Computed values

CsPaO$_3$ [No. 221], (110)-oriented surface by DFT (r2SCAN) => surface energy σ 0.87 J m⁻²
cesium iridium platinum germanide (CsIrPtGe3) [P3m1], (0001) surface by r2SCAN+rVV10 => surface energy σ 0.50 J m⁻²
LaPdBi [P63mc], (0001) surface by r2SCAN+rVV10 => surface energy σ 1.26 J m⁻²
ReIr [No. 51], (100)-oriented surface by DFT-PBE => surface energy σ 2.84 J m⁻²
Hf2N2Po [Immm], (001) surface by r2SCAN+rVV10 => surface energy σ 0.61 J m⁻²
TiNiSb [F-43m], (110) surface, no spin by r2SCAN+rVV10 => surface energy σ 1.37 J m⁻²
BaY$_2$Au$_3$Ge$_3$ [No. 164], (0001)-oriented surface by DFT-PBE => surface energy σ 0.57 J m⁻²
B2 TlBr, (100)-oriented surface by r2SCAN+rVV10 => surface energy σ 0.32 J m⁻²